Simulation summary

r2SCAN on HSE06 geometries predicts that the Y_Zr-H_i complex in ordered Hf0.5Zr0.5O2 (space group Pc) (polar orthorhombic phase, Hf and Zr in alternate (001) planes, charge -1, spin 1/2, about C1 symmetry, nucleus: H with 1 O at 1.01 Å, 2 Hf at 2.40 to 2.41 Å, 1 Zr at 2.50 Å and 1 Y at 2.69 Å, part of the defect, 2.5 Å from the atom with the most spin) (remark: this charge is never the stable one) has an isotropic ¹H hyperfine coupling a of 29.2 MHz, an axial ¹H hyperfine coupling b (A∥ = a + 2b) of 19.6 MHz and a net spin on the atom (in its Voronoi cell) of 0.205 electrons. HSE06 gives Ta on Hf's site next to interstitial H in monoclinic HfO2 (space group P21/c) (charge +1, spin 1/2, about C1 symmetry, nucleus: H with 1 O at 0.98 Å and 1 Ta at 2.35 Å, part of the defect, 2.35 Å from the atom with the most spin) (remark: this charge is never the stable one) an isotropic ¹H hyperfine coupling a of 20.1 MHz, an axial ¹H hyperfine coupling b (A∥ = a + 2b) of 4.88 MHz, a net spin on the atom (in its Voronoi cell) of 0.021 electrons and a net s spin on the atom (in its PAW sphere) of 0.005 electrons.